DFT (PBEsol) run on HfTa4Nb2C7 (space group P-1), neutral interstitial H (H_i), 28-site supercell, all Δμ = 0 relative to the elemental phases finished: defect formation energy = 1.6 eV
r2SCAN+rVV10 run on Ti12PtIn3 (space group P4/mmm), neutral Pt-on-In antisite (site 2 of 2), 32-atom cell, from the pure elements finished: defect formation energy = -1.3 eV
DFT (PBEsol) run on CaLaPt4 (space group F-43m), neutral Ca vacancy (VCa), 24-site supercell, all Δμ = 0 relative to the elemental phases finished: defect formation energy = 2.0 eV
PET-OMat-S (machine-learned potential) run on Hf2CoCu3Al2 (space group P3m1), neutral Al interstitial, 32-atom cell, from the pure elements finished: defect formation energy = 0.5 eV
r2SCAN meta-GGA run on W3Ti5Si8 (space group Pmm2), neutral Ti vacancy (VTi) (site 3 of 3), 32-site supercell, all Δμ = 0 relative to the elemental phases finished: defect formation energy = 2.7 eV
r2SCAN+rVV10 run on MgH4O2At2 (space group C2/m), neutral At vacancy (VAt), 36-site supercell, all Δμ = 0 relative to the elemental phases (remark: doubtful: it includes the strain energy of another functional's geometry) finished: defect formation energy = 3.7 eV
SevenNet-l3i5 (machine-learned potential) run on Y3NbRu4 (space group P4/mmm), neutral Ru vacancy (VRu) (9-fold site), 32-site supercell, all Δμ = 0 relative to the elemental phases finished: defect formation energy = 1.3 eV
HSE06 hybrid DFT run on Li2PtAl (space group F-43m), neutral Li-on-Al antisite defect (LiAl), 64-site supercell, all Δμ = 0 relative to the elemental phases (remark: doubtful: it includes the strain energy of another functional's geometry) finished: defect formation energy = 1.1 eV
HSE06 hybrid DFT run on Ta3Ti2C5 (space group R-3m), neutral Ta-on-Ti antisite, 40-atom cell, from the pure elements (remark: doubtful: it includes the strain energy of another functional's geometry) finished: defect formation energy = 0.4 eV
HSE06 hybrid DFT run on RhPdNi2Ge2 (space group P4mm), neutral Ge vacancy (VGe) (next to 4 Ni, 1 Pd and 4 Rh), 24-site supercell, all Δμ = 0 relative to the elemental phases (remark: doubtful: it includes the strain energy of another functional's geometry) finished: defect formation energy = 4.3 eV
HSE06 hybrid DFT run on Ti4CuBi2 (space group C2/c), neutral Bi vacancy (VBi), 28-site supercell, all Δμ = 0 relative to the elemental phases (remark: doubtful: it includes the strain energy of another functional's geometry) finished: defect formation energy = 3.2 eV
HSE06 hybrid DFT run on Ag14GaGe (space group Amm2), neutral Ag vacancy (site 3 of 7), 32-atom cell, from the pure elements (remark: doubtful: it includes the strain energy of another functional's geometry) finished: defect formation energy = 0.7 eV
SCAN run on Cd2ZnSeTe2 (space group I-4m2), neutral Te-on-Se antisite, 30-atom cell, from the pure elements (remark: doubtful: it includes the strain energy of another functional's geometry) finished: defect formation energy = 0.4 eV
SOGGA run on Ga4Al3N5P2 (space group Cm), neutral N vacancy (site 5 of 5), 28-atom cell, from the pure elements (remark: doubtful: it includes the strain energy of another functional's geometry) finished: defect formation energy = 3.1 eV
DFT-LDA run on Ba6RhSb2 (space group P31m), neutral C interstitial, 27-atom cell, from the pure elements (remark: doubtful: it includes the strain energy of another functional's geometry) finished: defect formation energy = 0.7 eV
r2SCAN+D3(BJ)-ATM run on In6AlP6Sb (space group R3m), neutral Sb-on-P antisite (site 6 of 6), 42-atom cell, from the pure elements (remark: doubtful: it includes the strain energy of another functional's geometry) finished: defect formation energy = 0.6 eV
MACE-MPA-0 (machine-learned potential) run on MnC2N2S2 (space group P-1), neutral N-on-C antisite, 28-atom cell, from the pure elements (remark: doubtful: it includes the strain energy of another functional's geometry) finished: defect formation energy = 0.4 eV
MACE-MPA-0 (machine-learned potential) run on Ti3Nb3Al10 (space group Cmmm), neutral Ti-on-Al antisite defect (TiAl) (next to 8 Al and 4 Nb), 32-site supercell, all Δμ = 0 relative to the elemental phases finished: defect formation energy = 0.0 eV
PET-OMat-S (machine-learned potential) run on Ni5ZnAl2 (space group Cmmm), neutral Ni vacancy (VNi) (site 3 of 3), 32-site supercell, all Δμ = 0 relative to the elemental phases finished: defect formation energy = 1.5 eV
r2SCAN+SOC run on Sr2Au6Ge3 (space group P31m), neutral Au vacancy (VAu) (3-fold site), 33-site supercell, all Δμ = 0 relative to the elemental phases (remark: doubtful: it includes the strain energy of another functional's geometry) finished: defect formation energy = 1.2 eV
AM05 run on Ge4SeTe3 (space group Cm), neutral Te vacancy (site 2 of 2), 24-atom cell, from the pure elements (remark: doubtful: it includes the strain energy of another functional's geometry) finished: defect formation energy = 2.1 eV
rVV10 run on NbW3S3Se5 (space group Cm), neutral Se vacancy (VSe) (site 5 of 5), 24-site supercell, all Δμ = 0 relative to the elemental phases finished: defect formation energy = 2.4 eV
r2SCAN+D3(BJ)-ATM+SOC run on HfPt4S4Se6 (space group C2/m), neutral Se vacancy (VSe) (site 1 of 3), 30-site supercell, all Δμ = 0 relative to the elemental phases (remark: doubtful: it includes the strain energy of another functional's geometry) finished: defect formation energy = 2.2 eV
GAM run on Nb6VPt (space group I4/mmm), neutral Pt vacancy (Vac_Pt), 32-site supercell, all Δμ = 0 relative to the elemental phases (remark: doubtful: it includes the strain energy of another functional's geometry) finished: defect formation energy = 4.8 eV